Computed values

HSE06 hybrid DFT run on alpha-aluminum(III) oxide, iron-for-aluminum substitution, charge 0, spin 5/2, about C3 symmetry, nucleus: O with 3 Al at 1.85 to 1.97 Å and 1 Fe at 2.07 Å, 2.07 Å from the atom with the most spin, mean of 3 alike finished: ¹⁷O principal hyperfine coupling constant (smallest in magnitude) = -6.58 MHz, ¹⁷O A-tensor eigenvalue of intermediate magnitude = -6.99 MHz, oxygen-17 hyperfine interaction tensor eigenvalue farthest from zero = -16.3 MHz, core contribution to the ¹⁷O Fermi contact term = 2.39 MHz
HSE06 hybrid DFT run on α-quartz silicon(IV) oxide, fluorine-phosphorus pair (F_O–P_Si), charge +1, spin 1/2, about C1 symmetry, nucleus: O with 1 P at 1.55 Å and 1 Si at 1.68 Å, 1.55 Å from the atom with the most spin (remark: this charge is never the stable one) finished: ¹⁷O principal hyperfine coupling constant (smallest in magnitude) = -17.7 MHz, ¹⁷O A-tensor eigenvalue of intermediate magnitude = -19.2 MHz, oxygen-17 hyperfine interaction tensor eigenvalue farthest from zero = -77.9 MHz, core contribution to the ¹⁷O Fermi contact term = 15.3 MHz